Calculated properties

formula & space group & method & quadrupole asymmetry parameter for lead \\
\hline
RbLi2PbF5 (rubidium lithium lead fluoride) & P4/mmm & r²SCAN & 0.00 \\